First-principles data

Nb/N co-substituted polar orthorhombic HfO2, Nb at 6.25% of the cation sublattice and N at 3.12% of the anion sublattice, stress-free, one quasi-random Hf30Nb2O62N2 cell / DFT (LDA) (remark: not checked against measurements) / calculated energy gap (counting any defect levels): 3.14 eV
Mn-doped polar orthorhombic HfO2 (Pca2₁) with Mn on 6.25% of cation sites and charge-compensating vacancies on 3.12% of O sites, stress-free, one quasi-random Hf30Mn2O62 cell, uniform polarization reversal through the tetragonal structure / HSE06 on r2SCAN+rVV10 geometries / calculated energy gap (at the transition state): 4.04 eV
Y-doped, O-deficient tetragonal HfO2 (P42/nmc) with Y on 6.25% of cation sites and compensating vacancies on 1.56% of O sites, stress-free, one quasi-random Hf30Y2O63 cell / HSE06 on r2SCAN+rVV10 geometries (remark: not checked against measurements) / calculated energy gap (counting any defect levels): 6.10 eV
Ti-substituted Pca2₁ Hf0.5Zr0.5O2, 6.25% of cation sites, (111) film at +1% biaxial strain, one quasi-random Hf15Zr15Ti2O64 cell / r2SCAN+rVV10 (remark: not checked against measurements) / calculated energy gap (counting any defect levels): 3.39 eV
wurtzite AlN with Sc on 41.7% of the cation sites, (0001) film at 0% biaxial strain, one quasi-random Al28Sc20N48 cell, lowest unconstrained path found for polarization reversal in 48 formula units / HSE06 on r2SCAN+rVV10 geometries / calculated energy gap (at the transition state): 3.96 eV
perovskite SrHfO3 with 1 Hf replaced by Sc and 1 O by F in a supercell of 8 formula units, lowest arrangement found, stress-free, space group P1 / HSE06 on r2SCAN+rVV10 geometries (remark: not checked against measurements) / calculated energy gap: 5.81 eV
monoclinic (P21/c) HfO2 with Gd on 6.25% of the cation sites and compensating vacancies on 1.56% of the O sites, stress-free, one quasi-random Hf30Gd2O63 cell / HSE06 on r2SCAN+rVV10 geometries (remark: not checked against measurements; 4f levels left out) / calculated energy gap (counting any defect levels): 5.44 eV
Al0.83Sc0.17N in the NaCl (B1) structure containing 8.33% yttrium on the metal sites, stress-free, one quasi-random Al36Sc8Y4N48 cell / r2SCAN+rVV10 (remark: the same calculation in HSE06 missed its lab check) / calculated energy gap (counting any defect levels): 1.91 eV
polar orthorhombic (Pca21) ZrO2 with Y on 6.25% of the cation sites and Ta on 6.25% of the cation sites, (001) film at +2% biaxial strain, one quasi-random Zr28Y2Ta2O64 cell, uniform polarization reversal through the tetragonal structure / HSE06 on r2SCAN+rVV10 geometries (remark: the band's highest image may be no saddle; the tetragonal structure is no minimum here, so the path may pass by others) / calculated energy gap (at the transition state): 5.55 eV
Ga-doped, O-deficient tetragonal ZrO2 (P42/nmc) with Ga on 6.25% of cation sites and compensating vacancies on 1.56% of O sites, clamped to the polar phase's (111) plane at -1% biaxial strain, in its own lowest orientation, one quasi-random Zr30Ga2O63 cell / HSE06 on r2SCAN+rVV10 geometries (remark: not checked against measurements) / calculated energy gap (counting any defect levels): 5.47 eV
lanthanum-doped Hf0.5Zr0.5O2, antipolar orthorhombic phase (Pbca), 6.25% of cation sites doped, 1.56% of oxygen sites vacant as compensation, clamped to the polar phase's (111) plane at +2% biaxial strain, in its own lowest orientation, one quasi-random Hf15Zr15La2O63 cell / r2SCAN+rVV10 (remark: not checked against measurements) / calculated energy gap (counting any defect levels): 4.25 eV
polar orthorhombic (Pca21) ZrO2 with Be on 3.12% of the cation sites and compensating vacancies on 1.56% of the O sites, (001) film at +2% biaxial strain, one quasi-random Zr31BeO63 cell / r2SCAN+rVV10 (remark: not checked against measurements) / calculated energy gap (counting any defect levels): 4.01 eV
polar orthorhombic (Pca21) HfO2 with Lu on 3.12% of the cation sites and Nb on 3.12% of the cation sites, stress-free, one quasi-random Hf30LuNbO64 cell, uniform polarization reversal with oxygen crossing the cation planes, through Pbcm / HSE06 on r2SCAN+rVV10 geometries / calculated energy gap (at the transition state): 4.80 eV
Ge-substituted Pca2₁ Hf0.5Zr0.5O2, 6.25% of cation sites, (001) film at -3% biaxial strain, one quasi-random Hf15Zr15Ge2O64 cell, uniform polarization reversal with oxygen crossing the cation planes, through Pbcm / HSE06 on r2SCAN+rVV10 geometries / calculated energy gap (at the transition state): 5.28 eV
MgO in the rock-salt structure with Be occupying 2 of the 16 Mg sites in the cell, one quasi-random cell, (111) film at -2% biaxial strain, space group P1 / DFT-PBEsol (remark: not checked against measurements) / calculated energy gap: 4.73 eV
(Y,Si):ZrO2, tetragonal P42/nmc, 6.25% Y plus 3.12% Si cation-site substitution with compensating vacancies on 1.56% of O sites, stress-free, one quasi-random Zr29Y2SiO63 cell / HSE06 on r2SCAN+rVV10 geometries (remark: not checked against measurements) / calculated energy gap (counting any defect levels): 5.73 eV
(Y,Ce):HfO2, tetragonal P42/nmc, 12.5% Y plus 6.25% Ce cation-site substitution with compensating vacancies on 3.12% of O sites, stress-free, one quasi-random Hf26Y4Ce2O62 cell / r2SCAN+rVV10 (remark: not checked against measurements; the tetragonal cell is distorted, and is tetragonal only on average) / calculated energy gap (counting any defect levels): 2.15 eV
P21/c HfO2 co-doped with 12.5% Y and 6.25% Si on the cation sublattice, charge-compensated by vacancies on 3.12% of O sites, stress-free, one quasi-random Hf26Y4Si2O62 cell / HSE06 on r2SCAN+rVV10 geometries (remark: not checked against measurements) / calculated energy gap (counting any defect levels): 5.35 eV
Ti-substituted Pca2₁ Hf0.5Zr0.5O2, 3.12% of cation sites, stress-free, one quasi-random Zr16Hf15TiO64 cell, uniform polarization reversal with the polar and spacer layers swapping roles / HSE06 on r2SCAN+rVV10 geometries (remark: another path to the same state is lower) / calculated energy gap (at the transition state): 5.17 eV
180-degree domain wall on (10-10) in R3c-phase LiTaO3, the X wall, at +2% biaxial strain across the polar axis / r2SCAN+rVV10 (remark: not checked against measurements) / calculated energy gap (of a single domain, on the supercell's k-mesh): 4.31 eV / calculated energy gap (with the walls, on the supercell's k-mesh): 3.90 eV / valence band edge relative to the single-domain value: 0.06 eV / conduction band edge relative to a single domain's: -0.35 eV
RP Sr3Ti2O7, (001) film at -0.5% biaxial strain, space group I4/mmm / HSE06 on r2SCAN+rVV10 geometries (remark: not checked against measurements) / calculated energy gap: 3.51 eV
polar orthorhombic (Pca21) ZrO2 with La on 3.12% of the cation sites and Ta on 3.12% of the cation sites, stress-free, one quasi-random Zr30LaTaO64 cell / DFT-HSE06 (remark: not checked against measurements) / calculated energy gap (counting any defect levels): 5.30 eV
bilayer of WSSe (Se-W-S from the bottom) on MoSSe (S-Mo-Se from the bottom) in AbA CbC stacking, sites lettered from the bottom, anions in capitals, strained to a common lattice / HSE06 on r2SCAN+rVV10 geometries (remark: not checked against measurements) / calculated energy gap: 1.79 eV
rutile-phase TiO2 doped substitutionally with 1 Be in place of Ti and interstitially with 2 H per 16 formula units, lowest arrangement found, stress-free, space group P1 / HSE06 on r2SCAN+rVV10 geometries (remark: not checked against measurements; the rutile cell is partly reconstructed; the rutile cell can't hold a distortion that may lower it) / calculated energy gap: 3.56 eV